Li4CuNBr2 [Immm], (100) surface, 3.6 Å film; r2SCAN+D4; electron affinity (EA) 2.65 eV
BaNd2CoO5 [Immm], (100) surface, 3.7 Å film; r²SCAN; electron affinity (EA) 1.60 eV
CdCa2I6 [C2/m, no. 12], atomically thin sheet, N = 2 layers; HISS; electron affinity (EA) 3.48 eV
ordered ZnSe0.5Te0.5 [Cm, no. 8], (0 1 0) facet, film 4.1 angstroms in thickness; SG4; electron affinity (EA) 3.02 eV
MgCaF4, (001) slab, ~8 Å thick, indexed on the ordered crystal's axes; PBEsol; electron affinity (EA) 1.44 eV
AlIn2As2Sb [I-4m2, no. 119], (1 0 0) facet, film 10.8 angstroms in thickness; r2SCAN+SOC; electron affinity (EA) 4.07 eV
Co2Ge3O8 [C2/m, no. 12], (1 1 0) facet, film 14.7 angstroms in thickness; r2SCAN+rVV10; electron affinity (EA) 4.62 eV
ZnCd2SeTe2 [Cmc2_1, no. 36], (1 0 0) facet, film 13.2 angstroms in thickness; sX-LDA; electron affinity (EA) 4.10 eV
SnRbCl2I [P2_1/m, no. 11], (0 0 1) facet, film 8.2 angstroms in thickness; PBEsol; electron affinity (EA) 3.02 eV
Al2GaAs2Sb [Imm2, no. 44], (0 1 0) facet, film 18.5 angstroms in thickness; PBEsol; electron affinity (EA) 4.21 eV
BiSF [P63mc], (11-20) surface, 4.0 Å film; r²SCAN; electron affinity (EA) 3.20 eV
VWO4 [Pbcn, no. 60], (0 1 0) facet, film 5.5 angstroms in thickness; r²SCAN (remark: not the ground state); electron affinity (EA) 4.67 eV
Hf2N2Se [Immm], (010) surface, 12.3 Å film; HSE06; electron affinity (EA) 2.66 eV
In2SrI4 [C2/m, no. 12], (1 0 0) facet, film 18.2 angstroms in thickness; PBEsol; electron affinity (EA) 3.28 eV
RbSbO2 [C2/c, no. 15], (0 0 1) facet, film 9.3 angstroms in thickness; HSE06; electron affinity (EA) 1.58 eV
ordered Cd0.5Hg0.5Se0.5Te0.5 [Pmc2_1, no. 26], (0 1 0) facet, film 7.7 angstroms in thickness; PBEsol; electron affinity (EA) 4.18 eV
RaRhF6 [R-3m], (11-20) surface, 7.6 Å film; HSE06; electron affinity (EA) 6.30 eV
RbAgS3 [C2/c], (001) surface, 14.0 Å film; PBEsol; electron affinity (EA) 3.28 eV
LaPTe [Pnma], (010) surface, 8.0 Å film; HSE06; electron affinity (EA) 4.30 eV
PtGeS [Pca2_1, no. 29], (1 0 0) facet, film 11.7 angstroms in thickness; r²SCAN; electron affinity (EA) 4.96 eV
Cd3O2Cl2 [P21/c], (001) surface, 8.9 Å film; HSE06; electron affinity (EA) 4.24 eV
InAlCl6 [C2], sheet, 4 layers; OFR2; electron affinity (EA) 3.81 eV
LuCoO3 perovskite [Pnma], (100) surface, 5.4 Å film; r²SCAN; electron affinity (EA) 4.43 eV
ordered Rb0.5Li0.5Cl [P4/nmm, no. 129], (1 0 0) facet, film 9.4 angstroms in thickness; r²SCAN; electron affinity (EA) 1.04 eV
ordered GeS0.5Se0.25Te0.25 [P2_1/m, no. 11], (0 1 0) facet, film 7.8 angstroms in thickness; r²SCAN; electron affinity (EA) 4.08 eV
Nb3TeI7 [P3m1], sheet, 1 layer; rVV10 (remark: doubtful); electron affinity (EA) 4.29 eV
CuC4N2H4Cl2, point defect Cd_Cu in a sheet, substitution level 1/4; HSE06; electron affinity (EA) 3.93 eV
RbAu2PSe4 [I222], (010) surface, 4.0 Å film; r²SCAN; electron affinity (EA) 3.15 eV
LuPO4 (lutetium phosphate) [I4_1/a, no. 88], (0 0 1) facet, film 8.2 angstroms in thickness; WC; electron affinity (EA) 2.15 eV
IrZnLa2O6 [P2_1/c, no. 14], (0 1 0) facet, film 11.5 angstroms in thickness; HSE12s (remark: doubtful: this k-mesh is coarse for a metal); electron affinity (EA) 3.76 eV
ZrMnSrN3, (110) slab, ~9 Å thick, indexed on the ordered crystal's axes; PBEsol; electron affinity (EA) 2.87 eV
RhMgSr2O6 [I4/m, no. 87], (1 0 0) facet, film 11.0 angstroms in thickness; HSE06 (remark: not the ground state; doubtful); electron affinity (EA) 4.93 eV